At the LAK on r²SCAN geometries level, a Zn atom (with a share of the trapped electrons; neighbours O at 1.92 and 2.15 Å; nearest metal Zn at 2.45 Å; 2.73 Å from the defect) at interstitial H (charge -1; as a hydroxyl; nearest metals Ga at 2.4 Å, Zn at 2.6 Å, Zn at 2.7 Å, Zn at 2.8 Å and Zn at 2.8 Å) in amorphous gallium zinc oxide with an atomic Ga:Zn ratio of 1:5 (remark: such values missed their lab check; a learned potential made the glass; metals trap two of the electrons, and in HSE06 such forms are almost never as stable as charge +1; includes a lasting rearrangement of the glass; the sign means little, as η is near 1) shows a ⁶⁷Zn quadrupolar coupling constant C_Q of -38.8 MHz and a quadrupolar asymmetry parameter η_Q of 0.97.
At the LAK on r²SCAN geometries level, a Zn atom (bonded to 4 O; 3.45 Å from the defect) at an O vacancy (charge +2; the missing O was bonded to 2 In and 2 Zn; nearest metals In at 2.4 Å, In at 2.4 Å, Zn at 2.6 Å, Zn at 3.4 Å and Zn at 3.5 Å) in a-InGaZnO (In:Ga:Zn = 2:1:3) (remark: such values missed their lab check; a learned potential made the glass) shows a ⁶⁷Zn quadrupolar coupling constant C_Q of 28.5 MHz.
At the r2SCAN meta-GGA level, a Zn atom (bonded to 4 O at 1.87 to 2.09 Å) (the higher in coupling of 2 such) in amorphous gallium zinc oxide with an atomic Ga:Zn ratio of 1:2 (pristine structure from quench run 3) (remark: such values missed their lab check; a learned potential made the glass) shows a ⁶⁷Zn quadrupolar coupling constant C_Q of 23.7 MHz and a quadrupolar asymmetry parameter η_Q of 0.74.
According to LAK on r²SCAN geometries, a Zn atom (bonded to 4 O; 3.99 Å from the defect) at interstitial H (charge -1; as H on metal; nearest metals Zn at 1.6 Å, Ga at 2.1 Å, Ga at 2.4 Å, Zn at 3.0 Å and Zn at 3.1 Å) in amorphous gallium zinc oxide with an atomic Ga:Zn ratio of 1:1 (remark: such values missed their lab check; a learned potential made the glass; usually not the lowest form at this charge) has a ⁶⁷Zn quadrupolar coupling constant C_Q of -22.3 MHz.
At the HSE06 on r²SCAN geometries level, a Zn atom (bonded to 3 O and 1 H; to 3 O without the defect; 1.68 Å from the defect) at interstitial H (charge -1; as H on metal; nearest metals Zn at 1.7 Å, Zn at 1.7 Å, Zn at 2.9 Å, Zn at 3.1 Å and Zn at 3.2 Å) in amorphous indium zinc oxide with an atomic In:Zn ratio of 1:5 (remark: such values missed their lab check; a learned potential made the glass; usually not the lowest form at this charge) shows a ⁶⁷Zn quadrupolar coupling constant C_Q of 19.4 MHz.
According to r2SCAN meta-GGA, a Zn atom (bonded to 5 O at 2.00 to 2.23 Å) in amorphous indium zinc oxide with an atomic In:Zn ratio of 1:2 (pristine structure from quench run 4) (remark: such values missed their lab check; a learned potential made the glass) has a ⁶⁷Zn quadrupolar coupling constant C_Q of 11.3 MHz and a quadrupolar asymmetry parameter η_Q of 0.67.
According to LAK on r²SCAN geometries, a Zn atom (bonded to 4 O; 2.91 Å from the defect) at interstitial H (charge -1; as a hydroxyl; nearest metals Zn at 2.3 Å, Zn at 2.5 Å, Zn at 2.7 Å, In at 2.7 Å and In at 2.7 Å) in amorphous indium zinc oxide with an atomic In:Zn ratio of 1:3 (remark: such values missed their lab check; a learned potential made the glass; it may ionize in a larger cell; metals trap two of the electrons, and in HSE06 such forms are almost never as stable as charge +1) has a ⁶⁷Zn quadrupolar coupling constant C_Q of 30.6 MHz.